Task: estimate the DFT (r2SCAN) result for gadolinium orthoaluminate perovskite in Pnma, orthorhombic.
Answer: surface energy weighted by Wulff facet area fractions 1.65 J/m2, Wulff area ratio A_{hkl}/A_total for the dominant form 60 %, equilibrium crystal shape (ECS) flatness 1.05, elongation of the Wulff shape 1.05, Wulff crystal sphericity 0.92 and formation energy E_f of 5 nm NPs -3.441 eV/atom

Task: estimate the DFT (r2SCAN) result for MgHf3N4 in Pm-3m, cubic (face: (6 1 0)).
Answer: surface energy weighted by Wulff facet area fractions 1.61 J/m2, Wulff area ratio A_{hkl}/A_total for the dominant form 100 %, equilibrium crystal shape (ECS) flatness 1, elongation of the Wulff shape 1, Wulff crystal sphericity 0.81 and formation energy E_f of 5 nm NPs -1.657 eV/atom

Task: estimate the DFT-PBEsol result for RbZn4SbTe3O16 in P2/m, monoclinic.
Answer: surface energy weighted by Wulff facet area fractions 0.39 J/m2, Wulff area ratio A_{hkl}/A_total for the dominant form 41 %, equilibrium crystal shape (ECS) flatness 1.41, elongation of the Wulff shape 2.78 and formation energy E_f of 5 nm NPs -1.218 eV/atom

Q: What does r2SCAN+rVV10 give for BaCaAl4Si4O16 in P-3, trigonal?
A: The surface energy weighted by Wulff facet area fractions is 1.03 J/m2, the Wulff area ratio A_{hkl}/A_total for the dominant form is 70 %, the equilibrium crystal shape (ECS) flatness is 1.31, the elongation of the Wulff shape is 1, the Wulff crystal sphericity is 0.87 and the formation energy E_f of 5 nm NPs is -3.163 eV/atom.

Task: estimate the DFT (r2SCAN) result for BiVO4 in P21/m.
Answer: surface energy weighted by Wulff facet area fractions 0.41 J/m2, Wulff area ratio A_{hkl}/A_total for the dominant form 36 %, equilibrium crystal shape (ECS) flatness 1.08, elongation of the Wulff shape 1.25, Wulff crystal sphericity 0.85 and formation energy E_f of 5 nm NPs -2.044 eV/atom

Q: What does DFT (r2SCAN) give for RaNiC2 in P4/nmm, tetragonal?
A: The surface energy weighted by Wulff facet area fractions is 0.55 J/m2, the Wulff area ratio A_{hkl}/A_total for the dominant form is 66 %, the equilibrium crystal shape (ECS) flatness is 1, the elongation of the Wulff shape is 2.06, the Wulff crystal sphericity is 0.83 and the formation energy E_f of 5 nm NPs is 0.056 eV/atom.

Q: What does r2SCAN+rVV10 give for NaSr2Nb3Ru8Sn5 in P4/mmm, tetragonal?
A: The surface energy weighted by Wulff facet area fractions is 0.76 J/m2, the Wulff area ratio A_{hkl}/A_total for the dominant form is 69 %, the equilibrium crystal shape (ECS) flatness is 4.49, the elongation of the Wulff shape is 1, the Wulff crystal sphericity is 0.64 and the formation energy E_f of 5 nm NPs is -0.209 eV/atom.

Task: estimate the DFT (r2SCAN) result for Zr8Ga3Ge11BiTe in Amm2, orthorhombic.
Answer: surface energy weighted by Wulff facet area fractions 0.57 J/m2, Wulff area ratio A_{hkl}/A_total for the dominant form 70 %, equilibrium crystal shape (ECS) flatness 4.44, elongation of the Wulff shape 1.24, Wulff crystal sphericity 0.62 and formation energy E_f of 5 nm NPs -0.501 eV/atom

Q: What does r2SCAN+rVV10 give for Hg2Mo3I8 in P-1, triclinic?
A: The surface energy weighted by Wulff facet area fractions is 0.15 J/m2, the Wulff area ratio A_{hkl}/A_total for the dominant form is 35 %, the equilibrium crystal shape (ECS) flatness is 1.35, the elongation of the Wulff shape is 1.16, the Wulff crystal sphericity is 0.86 and the formation energy E_f of 5 nm NPs is -0.330 eV/atom.

Task: estimate the DFT (LDA) result for Li4Sn in I4/m, tetragonal.
Answer: surface energy weighted by Wulff facet area fractions 0.61 J/m2, Wulff area ratio A_{hkl}/A_total for the dominant form 51 %, equilibrium crystal shape (ECS) flatness 1, elongation of the Wulff shape 1.01, Wulff crystal sphericity 0.90 and formation energy E_f of 5 nm NPs -0.319 eV/atom

Q: What does DFT (r2SCAN) give for CsCe12O24 in P2/m, monoclinic?
A: The surface energy weighted by Wulff facet area fractions is 0.37 J/m2, the Wulff area ratio A_{hkl}/A_total for the dominant form is 67 %, the equilibrium crystal shape (ECS) flatness is 3.88, the elongation of the Wulff shape is 1.04, the Wulff crystal sphericity is 0.65 and the formation energy E_f of 5 nm NPs is -3.539 eV/atom.

Task: estimate the DFT (r2SCAN) result for Mg2V4B9 in P-3m1, trigonal (face: (1 0 12)).
Answer: surface energy weighted by Wulff facet area fractions 1.13 J/m2, Wulff area ratio A_{hkl}/A_total for the dominant form 64 %, equilibrium crystal shape (ECS) flatness 3.94 and elongation of the Wulff shape 1

Q: What does DFT (r2SCAN) give for gallia in Pnma, orthorhombic (face: (2 1 0))?
A: The surface energy weighted by Wulff facet area fractions is 0.93 J/m2, the Wulff area ratio A_{hkl}/A_total for the dominant form is 49 %, the equilibrium crystal shape (ECS) flatness is 1.66, the elongation of the Wulff shape is 1.07, the Wulff crystal sphericity is 0.79 and the formation energy E_f of 5 nm NPs is -1.993 eV/atom.

Q: What does r2SCAN+rVV10 give for BaIr4Al4 in P4/nmm, tetragonal?
A: The surface energy weighted by Wulff facet area fractions is 0.72 J/m2, the Wulff area ratio A_{hkl}/A_total for the dominant form is 75 %, the equilibrium crystal shape (ECS) flatness is 5.85, the elongation of the Wulff shape is 1, the Wulff crystal sphericity is 0.57 and the formation energy E_f of 5 nm NPs is -0.708 eV/atom.

Q: What does DFT (r2SCAN) give for Ti9GeS16 in P-3m1?
A: The surface energy weighted by Wulff facet area fractions is 0.18 J/m2, the Wulff area ratio A_{hkl}/A_total for the dominant form is 70 %, the equilibrium crystal shape (ECS) flatness is 5.78, the elongation of the Wulff shape is 1, the Wulff crystal sphericity is 0.58 and the formation energy E_f of 5 nm NPs is -1.426 eV/atom.

Q: What does r2SCAN+rVV10 give for Ba4AgSc2O7Br2 in I4mm, tetragonal?
A: The surface energy weighted by Wulff facet area fractions is 0.45 J/m2, the Wulff area ratio A_{hkl}/A_total for the dominant form is 68 %, the equilibrium crystal shape (ECS) flatness is 4.01, the elongation of the Wulff shape is 1, the Wulff crystal sphericity is 0.67 and the formation energy E_f of 5 nm NPs is -2.797 eV/atom.